the reaction Si3H8* → SiH3SiH2SiH2* + H* on Si-terminated IrSi(011) (axes b < a < c)
functional: harmonic transition-state theory on rev-vdW-DF2
remark: this method missed its lab check on barriers; it probably has a faster way to split; no saddle was found on the path
common logarithm of the reaction probability per molecule striking the surface from the gas at 300 °C: 0.0

InGaZnO4 in the amorphous phase, O vacancy (charge +1; the missing O was bonded to 1 In and 3 Ga; nearest metals Ga at 2.0 Å, Ga at 2.3 Å, Ga at 2.4 Å, In at 2.5 Å and Ga at 3.7 Å)
functional: HSE06 on r2SCAN geometries
remark: not checked against measurements; a learned potential made the glass; it may ionize in a larger cell; this form is never the stable one in HSE06
standard deviation of the full EPR spectrum due to In, Ga and H hyperfine splittings: 103.0 mT
standard deviation of the complete electron paramagnetic resonance line shape from hyperfine coupling to all indium, gallium and hydrogen nuclei but the single largest contributor: 34.6 mT
fractional spin participation ratio in a supercell of approximately 170 atoms: 0.028

formation of cyclo[C(CH2CH3)CH2CH2CHCHCH]* and H* from cyclo[C(CH2CH3)CH2CH2CH2CHCH]* on the Ru(10-15) facet
functional: r2SCAN+rVV10//rev-vdW-DF2
remark: not checked against measurements
Δ_rE for separately adsorbed species: -0.41 eV

H-adatom-decorated Nb_Mo in isolated 1L 2H-MoSe2
functional: r2SCAN+rVV10 + SOC
remark: the same atoms are lower as another defect; such values missed their lab check
(0/-1) CTL above the VBM: 1.60 eV
(0/-1) CTL below the CBM: -0.14 eV
CTL (0/-1) w.r.t. vacuum: -3.88 eV

amorphous SiO2 with 4.1 OH per nm², AsH3 adsorbed, 1.45 nm² cell, gas at 10 Pa
functional: transition-state theory on HSE06-D3(BJ)//r2SCAN+rVV10
remark: not checked against measurements; one patch of a glass that a learned potential made; the slab has a lower form
log10 θ_eq of the intact molecule at 250 °C, neglecting reactions: -6.2

P21/c Hf0.5Zr0.5O2 with 3.12% of the cations replaced by Ca, charge-balanced by O vacancies at 1.56% site concentration, clamped to the polar phase's (001) plane at +2% biaxial strain, in its own lowest orientation, one quasi-random Zr16Hf15CaO63 cell
functional: PBEsol
remark: not checked against measurements
relative energy (polar Pca2_1 film = 0): -79.6 meV per formula unit

orthorhombic molybdenum diphosphide (MoP2) (No. 36)
functional: optB88-vdW//rev-vdW-DF2
remark: not checked against measurements
formation enthalpy (from solid Mo and black phosphorus): -0.51 eV/atom

amorphous HfO2/amorphous Al2O3 heterostructure, Hf atom (bonded to 6 O at 2.04 to 2.24 Å; 2.3 Å from the defect's centre; 3.7 Å into the amorphous HfO2 from the interface) at an O vacancy (charge +1; spin moment 1 μB; 4.1 Å into the amorphous HfO2 from the interface) in a stack
functional: PBEsol ΔSCF on HSE06 geometries
remark: atoms' shifts narrowly missed their lab check; one small model of the interface; includes a wider rearrangement of the stack; the frozen core made Hf's shifts 21% too large in test molecules
initial-state contribution to the Hf 4f core-level shift relative to the same atom without the defect: 0.14 eV

cubic copper (Cu) (No. 225), interstitial B at the coherent twin boundary on (111)
functional: RPBE on r2SCAN geometries
remark: not checked against measurements
defect–fault interaction energy at the energetically preferred fault site, negative if attractive: -0.057 eV

Zr at the Σ11 (332)[1-10] symmetric tilt grain boundary in bcc Mo, one solute atom per 0.93 nm²
functional: PBEsol
remark: only its sign in r2SCAN was checked against measurements
effect of solute on work of separation, per solute atom, Rice-Wang (positive = cohesion-enhancing, negative = embrittling), ground-state solute site on either fracture surface: -0.49 eV

F⁻-induced Si–N bond scission in Si(NH2)3-N(SiH3)2 (a cluster representing silicon nitride) in water, 3 further explicit waters, etchant at 1 mol/L, associative path
functional: r2SCAN-D4/SMD//B3LYP-D4
remark: this method missed its lab check
free energy of the pre-reaction complex with respect to the isolated reactants at 25 °C: 20.6 kJ/mol
Gibbs energy of activation Δ‡G for TS1 measured from the isolated reactants (formation of the Si-F bond, 25 °C): 50.2 kJ/mol
relative Gibbs energy of the intermediate adduct (25 °C, separated reactants taken as zero): 37.9 kJ/mol
relative free energy of TS2 at 25 °C (Si-N cleavage, separated reactants taken as zero): 73.4 kJ/mol
free energy of the product complex with respect to the isolated reactants at 25 °C: -0.2 kJ/mol

porous organosilicate glass (SiCOH) with two methyl groups to three Si (modelled as Si27C18O45H54), one H2O molecule, at one cell's bottleneck, centred 1.65 Å from the nearest atom of the undisturbed glass, closest contact H to H 2.36 Å, at the transition state
functional: r2SCAN+rVV10
remark: the glass is a bond-switching model; a lower path may be missing
harmonic vibrational frequency of the guest's 7th highest mode with the glass atoms frozen: 130 cm⁻¹
harmonic vibrational frequency of the guest's 8th highest mode with the glass atoms frozen: 60 cm⁻¹

gaseous WCl5(AsH3)⁻, triplet, anion of: (arsine)pentachlorotungsten
functional: ωB97X-D3(BJ)
maximum Hirshfeld spin population on a single Cl atom: 0.14
Hirshfeld spin population on the arsine ligand: 0.06

the gas-phase reaction Al(CH3CH(CH2)CH3)I2 → Al(CH3)I2 + CH3CHCH2
functional: CCSD(T)//PBE0-D3(BJ)
remark: not checked against measurements
reaction enthalpy at 298 K: 80.5 kJ/mol

baddeleyite-type hafnium dioxide, substitutional yttrium on the hafnium site (Y_{Hf}), charge +1, spin 1, about C1 symmetry
functional: DD-PBE0 on HSE06 geometries
remark: a lower, rearranged state exists
net unpaired spin on all hafnium atoms combined: -0.07 electrons
net unpaired spin on all oxygen atoms combined: 2.07 electrons
net unpaired spin on all yttrium atoms combined: 0.00 electrons

bare NiAl (110) substrate, surface Ni atom (bonded to H, 6 Al and 3 Ni, and to As of the adsorbate; level with the adsorbate-free surface's top heavy atom; one of 2 alike) beside reacted AsH3 (split into AsH (on Al and Ni) and 2 × H (on Ni)), coverage 1.08 per nm²
functional: r2SCAN ΔSCF on r2SCAN+rVV10 geometries
remark: its lab check passed, but had no case like this; other products may be lower
binding energy of the Ni 2p3/2 photoemission line (zero at the Fermi level, calibrated using one measured line): 852.88 eV
nickel 2p3/2 core-electron binding energy shift (ΔCEBE) from the same level in the substrate: 0.01 eV
ΔBE_initial(Ni 2p3/2) vs. substrate peak: -0.05 eV
Ni 2p3/2 XPS shift due to final-state effects, measured from the substrate's own peak: 0.06 eV